An O atom (neighbours Ga at 1.94 Å (which has 3 O), Ga at 1.94 Å (5 O), In at 2.12 Å (6 O); 3.54 Å from the defect) at an O vacancy (charge 0; the missing O was bonded to 3 Ga; nearest metals Ga at 1.9 Å, Ga at 2.2 Å, Ga at 2.4 Å, Ga at 2.6 Å and Ga at 3.9 Å) in amorphous In-Ga oxide (In:Ga = 1:5) was studied in HSE06 on r2SCAN geometries (remark: such values missed their lab check; a learned potential made the glass), where its NQCC C_Q for ¹⁷O equals 3.33 MHz and its quadrupole asymmetry parameter η equals 0.53.

Within HSE06 hybrid DFT, interstitial hydrogen near the interface between amorphous Al<sub>2</sub>O<sub>3</sub> and bixbyite In<sub>2</sub>O<sub>3</sub>(001) (bixbyite In<sub>2</sub>O<sub>3</sub>, d = 2.3 Å from interface 1, coordinated by 1 O for q = +1 and by 2 In for q = -1) (remark: one site in one model) is found to have a net spin moment of the cell at charge 0 of 1 Bohr magnetons, a q<sub>IAO</sub>(H), charge state 0 of 0.06 e and a Hirshfeld spin population of the most spin-polarized atom, H, charge state 0 of 0.46 Bohr magnetons.

Within r2SCAN molecular dynamics, one impact of a neutral 25 eV Xe atom on Si-CH<sub>3</sub>-capped amorphous SiO<sub>2</sub> with 4.1 groups per nm² (normal incidence, trajectory passing 0.98 Å from a H atom 1.2 Å above the top and 1.54 Å from a H atom 1.4 Å above the top, slab at 0 K, depth measured down from the host's highest atom, negative above it) (remark: the total energy wasn't well conserved; one trajectory, not a mean; a learned potential made the glass) is found to have a kinetic energy (KE) of the substrate atoms at a simulation time of 1.3 fs of 0.00 eV, a kinetic energy (KE) of the substrate atoms at a simulation time of 11.8 fs of 0.01 eV, a kinetic energy (KE) of the substrate atoms at a simulation time of 22.3 fs of 0.11 eV, a kinetic energy (KE) of the substrate atoms at a simulation time of 34.3 fs of 0.94 eV, a kinetic energy (KE) of the substrate atoms at a simulation time of 46.3 fs of 2.88 eV and a kinetic energy (KE) of the substrate atoms at a simulation time of 61.3 fs of 5.00 eV.

the dissociation of adsorbed MoCl<sub>4</sub> into adsorbed MoCl<sub>3</sub> and Cl on NH-precovered Mo(321) (12.6 NH per nm²) (simulation cell of 1.11 nm² in the surface plane) was studied in rev-vdW-DF2, where its Mo–Cl distance in the transition state, breaking bond equals 3.24 Å, its magnitude of the TS imaginary frequency with the slab atoms held fixed equals 44 cm-1, its net Bader charge of the adsorbate at the transition state equals -1.13 e and its zero-point vibrational energy correction to the forward reaction barrier equals -0.01 eV.

Within RPBE//r2SCAN+rVV10, the etch step (*Si)(*SiH)SiI2 + I(g) → (*Si)SiI3 + *SiH• (I• breaking the Si-Si chain bond; once the site has reacted with 1 HI) on Si(110) with every top Si atom bearing a single H (lateral cell area of 1.25 nm²) (remark: not checked against measurements; other bonds change too; without the halogen atom's spin-orbit coupling) is found to have an energy change from the separated reactants to the product of -1.96 eV.

B-O bond cleavage in BF<sub>2</sub>-OSi(OH)<sub>3</sub> (a borosilicate glass cluster model) by HF with H<sub>3</sub>O⁺ in aqueous solution (1 M pre-complexed etchant, +3 explicit H2O, associative route) was studied in r2SCAN-D4/SMD//B3LYP-D4 (remark: this method missed its lab check; rough, as its top isn't a saddle), where its base-10 logarithm of the per-bond Eyring rate in s⁻¹ at 25 °C and a pre-associated etchant concentration of 1 mol L⁻¹ equals 0.8.

Within HSE06 on r2SCAN geometries, an O atom (neighbours Zn at 1.92 Å (which has 3 O), Zn at 1.94 Å (4 O), Zn at 2.00 Å (4 O), In at 2.10 Å (5 O); 3.43 Å from the defect) at interstitial H (charge -1; as H on metal; nearest metals Zn at 1.6 Å, Zn at 1.9 Å, In at 2.0 Å, Zn at 2.2 Å and In at 3.4 Å) in amorphous indium gallium zinc oxide with an atomic ratio of In:Ga:Zn = 5:1:6 (remark: such values missed their lab check; a learned potential made the glass; usually not the lowest form at this charge) is found to have a NQCC C_Q for ¹⁷O of -2.61 MHz and a quadrupole asymmetry parameter η of 0.68.

Within r2SCAN meta-GGA, substitutional Co at the Al site of the Σ5 (310)[001] symmetric tilt grain boundary in CsCl-type RhAl (most compressed Al substitutional site, solute coverage 1/0.84 nm⁻²) (remark: not checked against measurements) is found to have an E<sub>seg</sub> relative to a substitutional site in bulk RhAl (negative if bound) of 0.40 eV.

Hf on Ge's site next to Si on Ge's site in alpha-quartz GeO2 in P3121 (charge +1, spin 1/2, about C1 symmetry, nucleus: O with 1 Ge at 1.74 Å and 1 Hf at 1.91 Å, 3.1 Å from the atom with the most spin) was studied in HSE06 hybrid DFT (remark: HSE06, which gave the structure, may spread the hole too far), where its a<sub>iso</sub>(¹⁷O) equals -5.49 MHz, its ¹⁷O anisotropic hfi parameter (A∥ − a)/2 equals -8.65 MHz, its oxygen-17 quadrupole coupling constant (QCC) equals -4.47 MHz, its η equals 0.51, its spin-up minus spin-down electron count in the atom's Voronoi cell equals 0.052 electrons and its PAW-sphere s spin population of the atom equals 0.001 electrons.

Within rev-vdW-DF2, Pb on Ga's site in free-standing monolayer GaS (remark: not checked against measurements) is found to have a zero-charge formation energy relative to fcc Pb and solid Ga of 2.11 eV.

Within r2SCAN-D4//ωB97X-D3(BJ), the entrance-channel complex of the gas-phase SiH<sub>2</sub>(OCH<sub>3</sub>)<sub>2</sub> + BH<sub>3</sub> → SiH<sub>3</sub>OCH<sub>3</sub> + BH<sub>2</sub>OCH<sub>3</sub> exchange reaction (calculated as a singlet) (remark: not checked against measurements) is found to have a relative enthalpy ΔH at 298 K (isolated reactants taken as zero) of -78.1 kJ mol⁻¹.

An O atom (bonded to 1 In, 1 Ga and 1 Zn; 3.25 Å from the defect) at interstitial H (charge -1; as a hydroxyl; nearest metals Zn at 2.7 Å, Ga at 2.7 Å, Ga at 2.9 Å, In at 2.9 Å and Ga at 3.2 Å) in amorphous In-Ga-Zn oxide (In:Ga:Zn = 1:3:2) was studied in LAK on r2SCAN geometries (remark: such values missed their lab check; a learned potential made the glass; metals trap two of the electrons, and in HSE06 such forms are almost never as stable as charge +1), where its NQCC C_Q for ¹⁷O equals 4.71 MHz.

an adatom of N on free-standing monolayer ZrNCl (β) was studied in rev-vdW-DF2 (remark: the same atoms are lower as another defect; not checked against measurements), where its neutral defect formation energy referenced to N<sub>2</sub> gas equals 4.83 eV.

gaseous InMe(nPr) (name: methyl(propyl)indium) was studied in G0W0@ωB97X-D3(BJ)//ωB97X-D3(BJ) (remark: not checked against measurements), where its BE of occupied level 1 (levels counted from the highest, degeneracies grouped) equals 6.8 eV, its BE of occupied level 2 (levels counted from the highest, degeneracies grouped) equals 8.5 eV, its BE of occupied level 3 (levels counted from the highest, degeneracies grouped) equals 9.1 eV, its BE of occupied level 4 (levels counted from the highest, degeneracies grouped) equals 11.8 eV, its BE of occupied level 5 (levels counted from the highest, degeneracies grouped) equals 12.0 eV and its BE of occupied level 6 (levels counted from the highest, degeneracies grouped) equals 12.1 eV.

Within r2SCAN meta-GGA, Si on In's site next to a vacancy of O in bixbyite In2O3 in Ia-3 (charge +3, C1 symmetry, local vibrational mode: the 3rd highest of 4, mainly a stretch of O-Si) is found to have a fraction of the mode's kinetic energy on an O atom 1.69 Å from the defect's Si (larger fraction of 2 such atoms) of 0.65, a fraction of the mode's kinetic energy localized on the defect's Si atom of 0.17, a mode kinetic energy fraction on O at 1.69 Å from the defect Si atom (lower value of 2 such neighbors) of 0.10 and a normalized kinetic energy distribution (KED) weight in the mode for a neighboring O atom 1.66 Å away from the defect's Si of 0.02.

Al on Si's site next to Cl on C's site in 4H-SiC in P63mc (in its lowest form at each charge) was studied in r2SCAN meta-GGA (remark: not checked against measurements), where its lowest principal elastic dipole moment at charge 0 (positive sign: defect expands the lattice) equals 15.0 eV, its intermediate principal elastic dipole component, charge 0 (sign convention: positive = expansive) equals 21.5 eV and its largest principal value of the elastic dipole tensor in charge state 0 (positive for lattice expansion) equals 26.1 eV.